Calculated properties

r²SCAN gives Sc3Pd2Zn9 (space group Immm) a Fermi-level density of states of 0.51 per eV per atom.
r²SCAN predicts that Sc5CuIn3 (space group #193) has a Fermi-level density of states of 0.77 per eV per atom.
r²SCAN gives Ti2TaGe2 (space group #127) a Fermi-level density of states of 0.43 per eV per atom.
r²SCAN gives WCrIr6 (space group #187) a Fermi-level density of states of 0.61 per eV per atom.
r²SCAN predicts that La5Pd2Ge (space group I4/mcm) has a Fermi-level density of states of 0.82 per eV per atom.
r²SCAN predicts that La2RuAuC (space group #123) has a Fermi-level density of states of 0.47 per eV per atom.
r²SCAN gives V3Cr3Si2 (space group #25) a Fermi-level density of states of 0.41 per eV per atom.
r²SCAN gives Ni15CuZn4 (space group #123) a Fermi-level density of states of 0.69 per eV per atom.
r²SCAN predicts that Ca3LaZn4 (space group #123) has a Fermi-level density of states of 0.52 per eV per atom.
r²SCAN gives TaPd5Au2 (space group #139) a Fermi-level density of states of 0.37 per eV per atom.
r2SCAN+rVV10 predicts that Sc5Te8 (space group #12) has a Fermi-level density of states of 0.28 per eV per atom.
r²SCAN gives ordered Sc3Ga0.5Al1.5 (space group #11) a Fermi-level density of states of 0.65 per eV per atom.
r²SCAN gives V2FeRu3 (space group P4/mmm) a Fermi-level density of states of 0.77 per eV per atom.
r²SCAN gives V4Cr3Al (space group #123) a Fermi-level density of states of 0.79 per eV per atom.
r²SCAN predicts that NbWMo2 (space group #216) has a Fermi-level density of states of 0.47 per eV per atom.
r²SCAN gives Ba4PtAg3 (space group #25) a Fermi-level density of states of 0.70 per eV per atom.
r²SCAN gives A15 niobium-germanium (space group #223) a Fermi-level density of states of 1.34 per eV per atom.
r²SCAN gives Sc6CoSn2 (space group #189) a Fermi-level density of states of 0.77 per eV per atom.
r²SCAN predicts that CePtAl5 (space group #123) has a Fermi-level density of states of 0.45 per eV per atom.
r2SCAN+rVV10 gives AgBiSnSe4 (space group #74) a Fermi-level density of states of 0.041 per eV per atom.
r²SCAN predicts that Ba5InGa5 (space group #187) has a Fermi-level density of states of 0.51 per eV per atom.
r²SCAN predicts that RuIr6Cu (space group P4/mmm) has a Fermi-level density of states of 1.05 per eV per atom.
r²SCAN predicts that Y4Ta2In3C3 (space group #15) has a Fermi-level density of states of 0.35 per eV per atom.
r²SCAN gives TiMo6 (space group #166) a Fermi-level density of states of 0.46 per eV per atom.
r²SCAN gives Ni4AlGe (space group #26) a Fermi-level density of states of 0.35 per eV per atom.
r²SCAN predicts that KThCu2P2 (space group #164) has a Fermi-level density of states of 0.36 per eV per atom.
r²SCAN gives Fe3IrP2 (space group #26) a Fermi-level density of states of 0.21 per eV per atom.
r²SCAN predicts that Pd3AuSb6Te2 (space group #148) has a Fermi-level density of states of 0.46 per eV per atom.
r2SCAN+rVV10 predicts that SrPdBi (space group #62) has a Fermi-level density of states of 0.56 per eV per atom.
r²SCAN predicts that Ba2Pt4AgGa3 (space group P-4m2) has a Fermi-level density of states of 0.43 per eV per atom.
r²SCAN predicts that Sc6RuPd (space group #139) has a Fermi-level density of states of 0.67 per eV per atom.
r²SCAN gives TaNb2W5 (space group #139) a Fermi-level density of states of 0.42 per eV per atom.